First-principles data

decomposition of H2O* to OH* + H* over silicon-terminated tetragonal MoSi2(112) with preadsorbed oxygen (12.1 atoms/nm²), 1.24 nm² of surface per periodic cell by harmonic transition-state theory on optB88-vdW//rev-vdW-DF2 (remark: the same calculation in rev-vdW-DF2 missed its lab check on clean surfaces' barriers; the layer has a lower arrangement that the search missed; the surface itself rearranges; may include a further rebuilding of the surface; any barrier to entering the layer is left out) => log10(reaction probability per collision from the gas) at 300 °C, site blocking by the layer ignored 0.0
pseudomorphic Pt on a MoS2 monolayer by r2SCAN+rVV10 (remark: this method missed its lab check on wetting) => wetting energy per atom for monolayer 1 (relative to unstrained bulk metal, negative if wetting is favorable) 1.94 eV, formation energy per atom of monolayer 2 relative to the unstrained bulk metal 0.36 eV, formation energy per atom of monolayer 3 relative to the unstrained bulk metal 0.20 eV, first-monolayer wetting energy per unit area relative to the bulk metal (negative = wetting) 3.56 J/m^2, first-layer binding energy per atom with respect to isolated gas-phase atoms (positive if bound) 4.17 eV
gold [#225], Os_Au at the (111) CTB by DFT (r2SCAN) (remark: this method missed its lab check) => Δγ per 1% of sites (dilute random solution estimate) 3.3 mJ/m²
Ti at the Σ5 (001) twist grain boundary in fcc Rh, substituting for Rh, 2.77 solute atoms per nm² by LAK + Landauer transport (remark: the same calculation in r2SCAN missed its lab check on pure metals' clean boundaries; the solute changed the boundary's structure; may not be converged) => excess specific resistance relative to the clean boundary 0.107 fΩ m², AR 0.482 fΩ m², electron reflection coefficient R (mean) 53.6 %, area-normalized Landauer conductance 1.112 ×10¹⁵ S/m²
θ-copper dialuminide, In replacing Al by DFT (r2SCAN) (remark: not checked against measurements) => V_rel 7.8 Å³, biaxial strain coefficient of the formation energy, (001) plane, tensile strain positive -75 meV/%, dE_f/dε (uniaxial stress ∥ [100], tensile ε > 0) -24 meV/%
rocksalt-structured AlN with 12.5% of its cation sites taken by Mg and 12.5% by Zr, zero pressure, one Al36Mg6Zr6N48 SQS by r2SCAN+rVV10 (remark: this method missed its lab check) => total energy relative to the wurtzite structure 171.9 meV per formula unit
the reaction Ru(dmbd)(CO)3* + O* → Ru(CH3C(CH)C(CH2)CH3)(CO)3* + OH* on Ru(0001) precovered with 7.5 O per nm², 1.59 nm² cell, dmbd: 2,3-dimethylbutadiene by harmonic transition-state theory on optB88-vdW//rev-vdW-DF2 (remark: the same calculation in rev-vdW-DF2 missed its lab check on clean surfaces' barriers; an adsorbed state may be short-lived; may be too fast, as any rise to the separated fragments isn't counted) => base-10 logarithm of the per-site forward rate constant in s⁻¹ at 200 °C and unit coverages 0.1, base-10 logarithm of the per-site forward rate constant in s⁻¹ at 300 °C and unit coverages 2.5, base-10 logarithm of the per-site forward rate constant in s⁻¹ at 400 °C and unit coverages 4.2
Ti(OEt)4 adsorbed on bare Cu(111), molecular adsorption, coverage 0.67 nm⁻² by r2SCAN+rVV10 => surface deformation energy 0.14 eV, adsorbate deformation energy 0.24 eV, interaction energy of the deformed adsorbate and surface -2.01 eV, dispersion component of the adsorption energy from the nonlocal correlation functional -0.90 eV